Relaxed structures from a DFT study of the aqueous cleavage of the Si-N bond of SiF3-N(SiH3)2 (a cluster model of silicon nitride) by F⁻; 6 further explicit waters

They can include metastable forms and fragments. Learned potentials proposed many of the starting structures.

The reactants' complex (4 F, 18 H, 1 N, 6 O and 3 Si atoms, charge -1, singlet), relaxed in B3LYP-D4 in a continuum of water:
32
pbc="F F F"
F -0.396 2.149 -0.998
Si -0.694 2.095 0.562
F -2.099 1.379 0.794
F -1.067 3.62 0.916
N 0.591 1.653 1.551
Si 0.656 2.217 3.225
Si 1.964 0.658 1.051
F -0.315 -0.457 -0.173
O 0.639 -0.184 -2.659
O 2.432 -2.332 -2.295
O -1.929 -0.558 -3.768
O 0.676 -2.947 -0.187
O -2.726 -1.059 -1.119
O -1.159 -1.322 2.283
H -0.727 2.486 3.682
H 1.472 3.447 3.347
H 1.267 1.14 4.038
H 2.2 0.773 -0.4
H 3.126 1.25 1.767
H 1.852 -0.746 1.492
H 0.301 -0.222 -1.729
H 1.018 0.703 -2.752
H 1.921 -1.535 -2.552
H 1.901 -2.68 -1.545
H -0.992 -0.388 -3.529
H -2.338 -0.736 -2.892
H 0.29 -2.038 -0.172
H -0.046 -3.519 -0.487
H -1.847 -0.818 -0.735
H -3.341 -0.406 -0.755
H -1.768 -0.651 2.622
H -0.862 -0.973 1.414

The products' complex (4 F, 18 H, 1 N, 6 O and 3 Si atoms, charge -1, singlet), relaxed in B3LYP-D4 in a continuum of water:
32
pbc="F F F"
F 0.025 -3.222 -1.387
Si -1.103 -2.023 -0.981
F -2.261 -0.882 -0.488
F -0.568 -2.098 0.576
N -1.472 0.512 2.035
Si -2.372 1.987 2.217
Si -0.944 -0.55 3.309
F -2.316 -3.03 -1.419
O -0.04 1.779 -1.654
O -0.456 -0.931 -2.039
O 2.2 1.603 -3.206
O 1.077 1.42 0.847
O 2.302 -1.012 0.252
O 2.224 -1.031 -2.542
H -3.805 1.771 2.553
H -2.307 2.742 0.943
H -1.757 2.779 3.309
H -1.805 -1.753 3.434
H 0.456 -0.993 3.104
H -1.018 0.226 4.573
H 1.395 1.768 -2.647
H -0.318 0.846 -1.801
H 0.45 -1.143 -2.366
H 0.358 1.75 -0.75
H -1.682 0.02 1.157
H 2.905 2.126 -2.795
H 0.257 1.137 1.306
H 1.552 0.577 0.654
H 1.591 -1.617 0.518
H 2.334 -1.075 -0.73
H 2.756 -1.586 -3.131
H 2.342 -0.095 -2.852

An intermediate (4 F, 18 H, 1 N, 6 O and 3 Si atoms, charge -1, singlet), relaxed in B3LYP-D4 in a continuum of water:
32
pbc="F F F"
F -2.457 -0.209 0.486
Si -1.276 0.304 -0.614
F -1.084 -1.258 -1.1
F 0.018 0.731 -1.65
N -2.359 1.395 -1.409
Si -1.794 2.332 -2.778
Si -4.005 1.537 -0.823
F -0.341 0.772 0.667
O 2.783 -2.469 0.217
O 2.679 -0.07 -1.21
O 0.116 -3.107 0.754
O 2.92 -1.079 2.54
O 0.158 -1.21 2.792
O 2.499 1.322 1.214
H -0.703 3.27 -2.418
H -1.349 1.479 -3.906
H -2.937 3.145 -3.262
H -4.071 2.015 0.579
H -4.765 0.269 -0.942
H -4.691 2.546 -1.667
H 2.729 -1.676 -0.368
H 1.847 -2.757 0.335
H 1.769 0.106 -1.516
H 2.743 0.48 -0.395
H -0.373 -2.653 0.047
H 0.062 -2.483 1.518
H 2.995 -1.665 1.738
H 3.626 -1.344 3.148
H -0.11 -0.436 2.27
H 1.14 -1.145 2.836
H 2.701 0.542 1.78
H 1.53 1.317 1.137

An intermediate (4 F, 18 H, 1 N, 6 O and 3 Si atoms, charge -1, singlet), relaxed in B3LYP-D4 in a continuum of water:
32
pbc="F F F"
F 2.93 -1.023 2.264
Si 1.615 -0.781 1.301
F 2.62 -0.962 -0.075
F 0.654 -0.582 2.716
N 0.659 -2.17 0.821
Si -0.711 -2.632 1.793
Si 1.135 -3.084 -0.585
F -0.31 2.501 2.168
O -0.875 -0.127 -2.446
O 1.318 0.795 0.836
O -2.5 0.227 -0.291
O -0.579 3.716 -1.644
O 1.116 1.586 -1.695
O -1.932 2.73 0.461
H -1.37 -3.786 1.129
H -1.739 -1.561 1.883
H -0.361 -3.067 3.167
H 0.206 -4.239 -0.705
H 1.022 -2.321 -1.855
H 2.505 -3.645 -0.489
H -1.9 0.029 -1.056
H -0.494 -1.016 -2.515
H 1.276 1.295 -0.754
H 0.733 1.332 1.414
H -2.212 -0.365 0.422
H -2.17 1.801 0.174
H -0.103 4.532 -1.426
H 0.119 3.017 -1.712
H 1.979 1.583 -2.134
H -0.105 0.46 -2.241
H -1.467 3.14 -0.322
H -1.057 2.616 1.398

An intermediate (4 F, 18 H, 1 N, 6 O and 3 Si atoms, charge -1, singlet), relaxed in B3LYP-D4 in a continuum of water:
32
pbc="F F F"
F 2.604 -0.775 1.885
Si 1.33 0.107 1.206
F 0.523 -1.354 0.763
F 2.008 1.589 1.687
N 2.054 0.258 -0.451
Si 2.924 1.694 -0.843
Si 1.962 -1.078 -1.536
F 0.492 0.05 2.712
O -2.197 -0.595 -2.704
O -0.213 1.073 0.625
O -2.641 0.294 1.517
O -0.753 1.572 -1.918
O -1.736 -1.11 3.654
O -2.01 -1.761 -0.254
H 3.349 1.623 -2.269
H 2.116 2.936 -0.715
H 4.172 1.892 -0.054
H 0.591 -1.381 -2.024
H 2.513 -2.339 -0.971
H 2.774 -0.775 -2.747
H -1.691 -1.122 -3.34
H -2.486 -0.189 2.369
H -0.348 1.224 -0.359
H -1.098 0.819 1.002
H -2.124 -1.089 -1.845
H -3.351 0.933 1.68
H -1.293 0.815 -2.265
H -1.341 2.342 -1.956
H -0.844 -0.824 3.355
H -1.77 -2.063 3.479
H -1.073 -1.692 0.021
H -2.443 -1.075 0.298

An intermediate (4 F, 18 H, 1 N, 6 O and 3 Si atoms, charge -1, singlet), relaxed in B3LYP-D4 in a continuum of water:
32
pbc="F F F"
F -1.551 -2.696 0.626
Si -0.446 -2.151 -0.555
F 0.307 -3.66 -0.574
F -1.545 -2.6 -1.779
N -1.448 -0.372 -0.43
Si -2.345 -0.158 1.114
Si -2.412 0.004 -1.899
F 0.574 -1.569 0.679
O 0.364 2.395 2.302
O 0.632 -1.445 -1.718
O 0.346 1.957 -0.387
O 2.406 0.452 -1.273
O 1.538 -0.077 2.775
O 3.815 0.268 1.152
H -3.6 -0.932 1.061
H -2.692 1.284 1.192
H -1.505 -0.503 2.271
H -1.595 -0.175 -3.112
H -3.637 -0.817 -1.907
H -2.802 1.432 -1.793
H 0.377 2.329 1.316
H 0.975 3.116 2.515
H 1.782 -0.304 -1.487
H 0.397 -1.635 -2.636
H -0.709 0.36 -0.417
H 0.086 2.646 -1.017
H 2.87 0.662 -2.097
H 1.164 1.539 -0.76
H 1.1 -0.634 2.102
H 1.112 0.807 2.674
H 3.373 0.315 0.277
H 3.069 0.158 1.784

An intermediate (4 F, 18 H, 1 N, 6 O and 3 Si atoms, charge -1, singlet), relaxed in B3LYP-D4 in a continuum of water:
32
pbc="F F F"
F -1.024 -2.586 -0.621
Si 0.179 -1.806 -1.512
F 1.107 -3.203 -1.585
F -0.586 -2.169 -2.974
N -0.947 -0.149 -1.456
Si -2.323 -0.221 -0.293
Si -1.441 0.434 -3.09
F 1.366 -0.889 -2.268
O 1.39 0.639 2.885
O 0.926 -1.328 0.062
O 0.566 2.1 -0.506
O -0.44 2.296 2.053
O 0.338 -1.666 2.528
O 2.586 0.555 0.647
H -1.836 -0.553 1.055
H -3.339 -1.166 -0.792
H -2.912 1.141 -0.275
H -2.61 -0.347 -3.542
H -1.854 1.847 -2.911
H -0.319 0.375 -4.04
H 1.866 0.825 3.706
H 1.417 1.676 -0.27
H 0.582 -1.556 0.996
H 1.642 -0.616 0.16
H -0.326 0.614 -1.09
H 0.152 2.267 0.377
H -0.32 3.16 2.473
H 0.277 1.696 2.456
H 0.74 -0.747 2.774
H -0.608 -1.602 2.73
H 3.533 0.361 0.706
H 2.215 0.619 1.617
